DFT results

Formula  Symmetry  Functional  Result
Cu$_2$CaSi  #194  r²SCAN  ε$_2$^inter(0.5 eV) 16; ε$_2$^inter(0.75 eV) 13; ε$_2$^inter(1 eV) 8.0; ε$_2$^inter(1.25 eV) 9.7; ε$_2$^inter(1.5 eV) 16; ε$_2$^inter(2 eV) 11
Li3Mn2O5  P-1  r2SCAN+U  magnetic moment 0.00 Bohr magnetons per atom